Calculations on a substitutional manganese dopant (Mn(Ge)) in α-Ge (with the pure elements as reservoirs) with DFT-HSE06 (remark: an unsure finite-size correction; a hybrid suits this metal reservoir poorly; not checked against measurements) yield a formation energy (E_F = E_g/2) of 0.81 eV, an energetically most favorable charge state, Fermi level halfway between VBM and CBM of -1 e, a defect formation energy at the valence band maximum (q = -1) of 1.19 eV and a defect formation energy at the valence band maximum (q = -2) of 1.89 eV.
With DFT-r2SCAN, we obtain for an O atom (bonded to 2 In, 1 Ga and 1 Zn; 2.88 Å from the defect) at interstitial H (charge +1; as a hydroxyl; nearest metals Zn at 2.4 Å, Ga at 2.5 Å, In at 2.6 Å, In at 2.7 Å and In at 2.7 Å) in amorphous In-Ga-Zn oxide (In:Ga:Zn = 2:1:1) (remark: not checked against measurements; a learned potential made the glass; without the cell's charged background, about 0.2 eV higher per unit of positive charge; with the core hole its sign may differ) an initial-state contribution to the O 1s binding energy shift from the average over O atoms in the defect-free film of 0.54 eV and an initial-state O 1s core-level shift (CLS) from the same atom's binding energy in the pristine structure of 0.30 eV.
With DFT-r2SCAN, we obtain for the Σ77 (8-23)[11-2] symmetric tilt grain boundary in fcc Al a minimum Al-Al distance of 2.50 Å.
Calculations on a free-standing Hf0.5Zr0.5O2 slab (parent phase: polar orthorhombic Pca21, orientation: (101), cation layers: 8) (polar axis c, Hf and Zr in alternate planes, with 2 × (F⁻ added on the positive face and O replaced by F on the negative face) per 37 Å² cell) with one-shot HSE06 on r2SCAN+rVV10 orbitals and geometries (remark: not checked against measurements; includes the effect of the field from its faces' net charge; it may have no barrier to the lower form; only metastable) yield an excess energy normalised to surface area, averaged over both sides, taking the crystal and free HF and H2O at 0 K as zero of 0.728 J/m^2, a relative energy ΔE with the bulk m-phase (P21/c) and isolated HF and H2O at 0 K as reference states of 275.1 meV per cation and an energy change relative to the clean slab per surface charge pair added, with HF uptake and H2O release (negative if favourable) of -2.470 eV.
Calculations on an O atom (bonded to 2 In, 1 Ga and 1 Zn at 1.89 to 2.29 Å) in amorphous In-Ga-Zn oxide (In:Ga:Zn = 3:1:1) (defect-free, quenched sample 4) with HSE06 on r2SCAN geometries (remark: such values missed their lab check; a learned potential made the glass) yield an electric quadrupole coupling constant C_Q of the O-17 nucleus of 2.56 MHz.
With ωB97M-V//r2SCAN+rVV10, we obtain for the reaction O-H* + Hf(MeCp)2Me2 → O-Hf(MeCp)Me2* + MeCpH (Hf(MeCp)2Me2 = dimethylbis(methylcyclopentadienyl)hafnium) on hydroxylated m-ZrO2(-111) with 4.5 × 10¹⁴ bridging OH/cm² (1.33 nm² cell) (remark: not checked against measurements) a reaction energy before product desorption, relative to the separated reactants of -1.40 eV, a net reaction energy with reactants and products at infinite separation of -0.56 eV, a reaction energy from the separated reactants to the separated products, with the surface annealed of -1.08 eV and a product desorption energy of 0.84 eV.
With binary-encounter-Bethe (BEB) theory on Hartree-Fock orbitals with an ωB97M-V threshold, we obtain for gaseous Fe(acac)2 (name: bis(acetylacetonato)iron) (remark: not checked against measurements; Hartree-Fock's electronic state may differ from DFT's) a total electron impact ionisation cross-section at 50 eV of 28.0 Å², a total electron impact ionisation cross-section at 70 eV of 30.5 Å², a total electron impact ionisation cross-section at 100 eV of 30.6 Å², a total electron impact ionisation cross-section at 200 eV of 25.5 Å², a total electron impact ionisation cross-section at 500 eV of 15.7 Å² and a total electron impact ionisation cross-section at 1000 eV of 9.68 Å².
With HSE06 ΔSCF on r2SCAN+rVV10 geometries, we obtain for a Cl atom (in AlCl; bonded to Al) of the adsorbed product of the step O-H* + O-AlCl2* → (O)2AlCl* + HCl (earlier: AlCl3 monomer binds at O-H and loses Cl as HCl) on Si(100)-2×1 surface saturated with H–Si–Si–OH dimers, all oriented the same way within a row (coverage 0.85 per nm²) (remark: not checked against measurements; the product may have lower forms) a Cl 2p3/2 CLS vs. Al-bonded Cl in gas-phase AlCl3 of -1.64 eV.
With LAK ΔSCF on r2SCAN geometries, we obtain for an O atom (neighbours Ga at 1.83 Å (which has 4 O), Ga at 1.85 Å (4 O), Zn at 1.99 Å (4 O); 3.11 Å from the defect) at an O vacancy (charge +2; the missing O was bonded to 3 Ga; nearest metals Ga at 2.5 Å, Ga at 2.6 Å, Ga at 2.8 Å, Zn at 3.5 Å and Ga at 3.6 Å) in amorphous indium gallium zinc oxide with an atomic ratio of In:Ga:Zn = 1:2:1 (remark: not checked against measurements; a learned potential made the glass; includes a lasting rearrangement of the glass; without the cell's charged background, about 0.2 eV higher per unit of positive charge) a XPS chemical shift ΔE_b of the O 1s level relative to its mean in the defect-free film of 0.42 eV.
Calculations on SiF2 on the Si/Ti-terminated C54 TiSi2(131) surface (a < b < c setting) with rev-vdW-DF2 yield a ZPE change on adsorption of 0.05 eV, a q_Bader(ads) of -0.52 e, a change in work function due to adsorption of one adsorbate per 1.11 nm² of 0.46 eV and a highest adsorbate normal-mode frequency (harmonic approximation) of 806 cm-1.
Calculations on the ligand transfer F* + BCl3 → Cl* + BFCl2, which hands Cl to a top Hf atom (originally bonded to 5 F and 3 O; already with 1 Cl in place of as many F) on m-HfO2(-111) fluorinated to 18.3 F per nm² (1.31 nm² cell) with ωB97M-V//r2SCAN+rVV10 (remark: not checked against measurements; a surface atom is also pulled from its site; the starting surface has a lower form; the surface is metastable, as it has a lower form) yield a reaction energy ΔE = E(separated products) − E(separated reactants) of 0.43 eV, a reaction energy to the adsorbed products, referenced to the separated reactants, excluding desorption of -0.37 eV and a desorption energy (E_des) of the gas-phase product of 0.80 eV.
With scalar-relativistic MP2, we obtain for the Li + Au system (two neutral atoms in free space) (lowest electronic state found, relative to the separate atoms) (remark: not checked against measurements) an interatomic potential energy U(r) at r = 0.9 Å of 50.58 eV, an interatomic potential energy U(r) at r = 1 Å of 31.64 eV, an interatomic potential energy U(r) at r = 1.1 Å of 19.65 eV, an interatomic potential energy U(r) at r = 1.2 Å of 11.93 eV, an interatomic potential energy U(r) at r = 1.3 Å of 6.869 eV and an interatomic potential energy U(r) at r = 1.4 Å of 3.476 eV.